tetragonal PbTiO3(100) on AlInAs2(112) [zincblende (110)], fit 2 by r²SCAN+rVV10 -> W_sep 0.938 J m-2, shortest nearest-neighbour distance across the interface 1.81 Å, interface dipole -1.05 eV
ZrTe2(0001) on AlInN2(100) [wurtzite (11-20)], fit 3 by r²SCAN+rVV10 (remark: this method failed a lab check: work of separation) -> W_sep 0.465 J m-2
I4/mcm Mo5Si3(110) on Fm-3m Cu(110) by r²SCAN+rVV10 -> W_sep 3.85 J m-2, shortest nearest-neighbour distance across the interface 2.29 Å, work function difference (Mo5Si3 minus Cu) -0.143 eV
Fm-3m TiN(100) on P42/mnm RuO2(110), fit 2 by r²SCAN+rVV10 -> W_sep 2.32 J m-2, shortest nearest-neighbour distance across the interface 1.84 Å, work function difference (TiN minus RuO2) -2.68 eV
Ti2InN(0001) on TaSi2(0001) by r²SCAN+rVV10 -> W_sep 4.94 J m-2, shortest nearest-neighbour distance across the interface 2.45 Å, work function difference (Ti2InN minus TaSi2) 0.601 eV
Im-3m Ta(100) on I4/mcm Hf2Si(001) by r²SCAN+rVV10 -> W_sep 4.84 J m-2, shortest nearest-neighbour distance across the interface 2.61 Å, work function difference (Ta minus Hf2Si) -0.835 eV
Ra(110) on Ti2AlN(0001) by r²SCAN+rVV10 -> W_sep 1.74 J m-2, shortest nearest-neighbour distance across the interface 3.19 Å, work function difference (Ra minus Ti2AlN) -2.51 eV
Ca3GeO(121) on Y6WO12(01-12) by r²SCAN+rVV10 -> W_sep 1.64 J m-2, shortest nearest-neighbour distance across the interface 2.27 Å, interface dipole 1.53 eV
FeAl6(100) on CdCN2(01-12) by r²SCAN+rVV10 (remark: this method failed a lab check: work of separation) -> W_sep 1.22 J m-2
ScSb(100) on CrN(100) by r²SCAN+rVV10 (remark: this method failed a lab check: work of separation) -> W_sep 1.47 J m-2
Ta(110) on Pd3P2S8(0001) by r²SCAN+rVV10 (remark: this method failed a lab check: work of separation) -> W_sep 2.90 J m-2
ZrTe3(10-1) on AlP(110) by r²SCAN+rVV10 (remark: this method failed a lab check: work of separation) -> W_sep 0.947 J m-2
cubic C(110) on c-BN(110) by r²SCAN+rVV10 -> W_sep 7.44 J m-2, shortest nearest-neighbour distance across the interface 1.53 Å
MoO3(100) on hexagonal MoS2(0001) by r²SCAN+rVV10 -> W_sep 0.278 J m-2, shortest nearest-neighbour distance across the interface 3.07 Å, interface dipole 1.44 eV
cubic PbTiO3(100) on Sr2Nb2O7(010), fit 2 by r²SCAN+rVV10 -> W_sep 1.28 J m-2, shortest nearest-neighbour distance across the interface 2.05 Å, interface dipole 0.320 eV
P-4m2 AlInAs2(001) [zincblende (100)] on P63/mmc YCuO2(11-20) by r²SCAN+rVV10 -> W_sep 1.09 J m-2, shortest nearest-neighbour distance across the interface 2.18 Å, interface dipole 1.57 eV